Calculated properties

Calculations on a vanadium atom occupying a Ge lattice site in rutile GeO2 (No. 136) (charge 0, spin 1/2, about D2h symmetry, nucleus: V with 6 O at 1.91 to 1.92 Å, part of the defect and with the most spin) with r2SCAN on HSE06 geometries (remark: transition-metal guests' couplings missed their lab check; the orbital term is left out, and may be large) yield an isotropic ⁵¹V hyperfine coupling a of -78.4 MHz and an axial ⁵¹V hyperfine coupling b (A∥ = a + 2b) of -98.8 MHz.
With DD-PBE0 on HSE06 geometries, we obtain for vanadium (V, which isn't a vacancy) on Mg's site in MgO (Fm-3m) (charge +2, spin 1/2, about D4h symmetry, nucleus: V with 6 O at 1.90 to 1.99 Å, part of the defect and with the most spin) (remark: transition-metal guests' couplings missed their lab check; the orbital term is left out, and may be large) an isotropic ⁵¹V hyperfine coupling a of -129 MHz and an axial ⁵¹V hyperfine coupling b (A∥ = a + 2b) of -114 MHz.
With PBEsol on HSE06 geometries, we obtain for a vanadium atom occupying a Hf lattice site in zircon-type HfSiO4 (charge 0, spin 1/2, about D2d symmetry, nucleus: V with 8 O at 2.05 to 2.17 Å, part of the defect and with the most spin) (remark: transition-metal guests' couplings missed their lab check; the orbital term is left out, and may be large) an isotropic ⁵¹V hyperfine coupling a of -142 MHz and an axial ⁵¹V hyperfine coupling b (A∥ = a + 2b) of -103 MHz.
With HSE06, we obtain for a vanadium atom occupying a Si lattice site in zinc-blende SiC (3C polytype, charge 0, spin 1/2, about D2d symmetry, nucleus: V with 4 C at 1.96 Å, part of the defect and with the most spin) (remark: transition-metal guests' couplings missed their lab check; the orbital term is left out, and may be large) an isotropic ⁵¹V hyperfine coupling a of -61.2 MHz and an axial ⁵¹V hyperfine coupling b (A∥ = a + 2b) of -94.2 MHz.